GaS4Sc5 (No. 87) by r²SCAN+rVV10 → mass density 3.86 g/cm³, formation energy ΔE_cp relative to the most competing phases 19 meV atom⁻¹, cohesive energy per atom 5.50 eV per atom, DOS at the Fermi level 0.34 per eV per atom
O6Pb4Ti (No. 9) by r2SCAN → atomic volume 19.0 A^3/atom
CGeZr3 (No. 63) by r2SCAN → mass density 6.79 g/cm³, formation energy ΔE_cp relative to the most competing phases 0 meV atom⁻¹, cohesive energy per atom 6.62 eV per atom, DOS at the Fermi level 0.49 per eV per atom
In2Se5 (No. 5) by r²SCAN+rVV10 → compression modulus 18 GPa